Computed values

Formula & Symmetry & Case & Theory & Remark & Overall reaction energy per atom removed [eV] \\
\hline
CdF$_2$(111) slab & - & reaction Cd* + 2 F* + HCl(g) → Cd vacancy + CdFCl(g) + HF(g) at a top Cd atom (originally bonded to 7 F), 1.50 nm² cell & r²SCAN+rVV10 & this method missed its lab check on which materials etch & 3.94 \\
β-ZrF$_4$ (100) surface & - & reaction Zr* + 4 F* + CH3OH(g) → Zr vacancy + ZrF3(OCH3)(g) + HF(g) at a top Zr atom (originally bonded to 6 F), 1.54 nm² cell & ωB97M-V//r²SCAN+rVV10 & r2SCAN+rVV10 missed its lab check on which materials etch & 3.84 \\
bare amorphous Al2O3 & - & reaction Al* + 3 Hhfac(g) → Al vacancy holding 3 H + Al(hfac)3(g) at a top Al atom (originally bonded to 3 O), 1.11 nm² cell & rev-vdW-DF2//r²SCAN+rVV10 & r2SCAN+rVV10 missed its lab check on which materials etch; one patch of a glass that a learned potential made & -3.82 \\
a-HfO$_2$ with 6.7 F/nm² & - & reaction Hf* + 4 F* + 3 CH4(g) → Hf vacancy + HfF(CH3)3(g) + 3 HF(g) at a top Hf atom (originally bonded to 5 F and 1 O), 1.19 nm² cell & r²SCAN+rVV10 & this method missed its lab check on which materials etch; one patch of a glass that a learned potential made; the surface is metastable, as it has a lower form & 11.55 \\
fluorinated anatase TiO$_2$(101) with an F coverage of 10.3 nm⁻² & - & reaction Ti* + 4 F* + SiCl4(g) → Ti vacancy + TiF3Cl(g) + SiFCl3(g) at a top Ti atom (originally bonded to 4 O and 2 F), 1.16 nm² cell & RPBE//r²SCAN+rVV10 & r2SCAN+rVV10 missed its lab check on which materials etch & 0.96 \\
fluorinated β-Ga$_2$O$_3$(010) with 11.6×10¹⁴ F/cm² & - & reaction Ga* + 3 F* + 2 NH3(g) → Ga vacancy + GaF3(NH3)2(g) at a top Ga atom (originally bonded to 3 F and 2 O), 1.37 nm² cell & rev-vdW-DF2//r²SCAN+rVV10 & not checked against measurements; the surface is metastable, as it has a lower form & 1.56 \\
periodic bulk crystal of GaF$_3$ & R-3c & etch reaction GaF3(s) + HCOOH(g) → GaF2(HCOO)(g) + HF(g) & rev-vdW-DF2//r²SCAN+rVV10 & only r2SCAN+rVV10 has a lab check's verdict & 1.83 \\
Mo bulk crystal & Im-3m & etch reaction Mo(s) + 6 CO(g) → Mo(CO)6(g) & r²SCAN+rVV10 & - & -5.26 \\